DFT results

We ran LDA on PBEsol geometries on random vacancies on the Si sublattice of titanium silicide (TiSi2) (Fddd) (6.2 per 100 lattice sites, or 9% of the Si sites) and found that its Fermi-level DOS per atom is 0.52 states/(eV atom).

We ran ωB97X-D3(BJ) on gaseous Sn(SiH3)3⁺ (singlet, cation of: tris(silyl)tin) and found that its distance between the central Sn atom and a coordinating Si atom is 2.555 angstrom and its bond angle ∠(Si–Sn–Si) is 120 deg.

When an H atom (of a hydroxyl; nearest O at 0.970 and 2.21 Å; its O has In at 2.15 Å (which has 6 O), In at 2.17 Å (6 O), Zn at 2.25 Å (5 O)) at interstitial H (charge -1; as a hydroxyl; nearest metals In at 2.6 Å, In at 2.6 Å, Ga at 2.7 Å, Zn at 2.8 Å and In at 3.1 Å) in a-InGaZnO (In:Ga:Zn = 3:1:2) is calculated with DFT-r2SCAN (remark: such values missed their lab check, which had only other elements; a learned potential made the glass; it may ionize in a larger cell; metals trap two of the electrons, and in HSE06 such forms are almost never as stable as charge +1), the ²H QCC (C_Q) is 0.282 MHz and the η (EFG) is 0.05.

We ran r2SCAN+rVV10 on one Sc atom on free-standing monolayer 1H-WS2 with two S vacancies, one in each face and as close as they can be (remark: not checked against measurements) and found that its activation energy for penetration of the sheet from the site where it lands is 5.12 eV.

We ran r2SCAN+rVV10 on ZrO2 in the tetragonal P42/nmc phase with 12.5% yttrium and 6.25% tungsten substitution on the cation sublattice (stress-free, one quasi-random Zr26Y4W2O64 cell) (remark: the tetragonal cell is distorted, and is tetragonal only on average) and found that its volume/cation is 34.25 Å³.

We ran r2SCAN+rVV10 on NO adsorbed on amorphous Al2O3 with 7.2 OH per nm² (coverage 0.90 per nm², intact) (remark: one small patch, and a learned potential made the glass; the surface is metastable, as it has a lower form) and found that its distortion energy of the surface on adsorption is 0.06 eV, its adsorbate strain energy (distortion/interaction analysis) is 0.00 eV, its ΔE_int of the deformed adsorbate and slab is -0.46 eV, its change in nonlocal dispersion energy on adsorption is -0.12 eV, its ΔZPVE upon adsorption is 0.04 eV and its highest harmonic wavenumber of the adsorbate is 1963 cm⁻¹.

When one vanadium atom on free-standing graphene with a six-atom hole (one ring) whose 6 rim atoms each carry one hydrogen atom is calculated with r2SCAN+rVV10 (remark: this method missed its lab check), the −ΔE_ads at the most stable site, relative to the free atom is 1.50 eV, the energy of the transition state for crossing the sheet, with the free atom as zero is -0.29 eV, the E_f at the lowest-energy site (μ_V = bulk V) is 3.41 eV, the energy relative to bulk V at the transition state for passing through is 4.62 eV, the relative energy of the deepest site (zero: adatom on pristine sheet) is -0.42 eV and the saddle-point energy for permeation through the sheet, relative to an adatom on the pristine sheet is 0.79 eV.

When a Ga atom (bonded to 6 O; 3.61 Å from the defect) at an O vacancy (charge +2; the missing O was bonded to 1 In, 1 Ga and 2 Zn; nearest metals Zn at 2.4 Å, In at 2.4 Å, Zn at 2.6 Å, Ga at 2.8 Å and Ga at 3.6 Å) in a-InGaZnO (In:Ga:Zn = 1:1:2) is calculated with DFT-r2SCAN (remark: such values missed their lab check; a learned potential made the glass; includes a lasting rearrangement of the glass), the gallium-71 quadrupolar coupling C_Q is 14.0 MHz and the η (EFG) is 0.88.

We ran LC-ωPBE-D3(BJ)/SMD//B3LYP-D4 on the bond-cleaving attack of HF, accompanied by H3PO4, on the Si–N bond of the Si3N4 cluster model Si(OH)3-NH2 in water (3 further explicit waters, etchant at 1 mol/L, its parts already together, associative path) (remark: this method missed its lab check) and found that its G_rel of the reactant complex (RC) at 25 °C, with the infinitely separated reactants set to zero is -11.0 kJ/mol, its ΔG‡(TS1) vs. separated reactants (Si–F formation + H transfer, 25 °C) is 3.9 kJ/mol, its G(adduct intermediate) − G(separated reactants) at 25 °C is -47.4 kJ/mol, its G_rel(TS2) at 25 °C (Si–N bond rupture, isolated reactants = 0) is -15.8 kJ/mol and its Gibbs free energy change from the separated reactants to the product complex at 25 °C is -76.3 kJ/mol.

When the second transition state in the aqueous cleavage of the Si-N bond of SiF-NH at a corner of the cage Si4(NH)6, whose other corners bear H (a cluster model of silicon nitride) by HF2⁻ (3 further explicit waters, etchant at 1 mol/L, associative path; at this point: Si-N breaks) is calculated with B3LYP-D4/C-PCM, the Si–N distance to the leaving group is 2.515 angstrom and the absolute value of the imaginary frequency is 159 cm⁻¹.

We ran HSE06 on r2SCAN+rVV10 geometries on wurtzite GaN with Y on 50% of the cation sites (stress-free, one quasi-random Ga24Y24N48 cell, lowest unconstrained path found for polarization reversal in 48 formula units) (remark: not checked against measurements) and found that its ferroelectric switching barrier is 36.8 meV per formula unit.

We ran DFT-r2SCAN on an O atom (bonded to 1 In and 2 Ga at 1.80 to 2.25 Å) in a-InGaZnO (In:Ga:Zn = 2:2:1) (defect-free, quenched sample 3) (remark: such values missed their lab check; a learned potential made the glass) and found that its electric quadrupole coupling constant C_Q of the O-17 nucleus is 4.43 MHz and its η (EFG) is 0.49.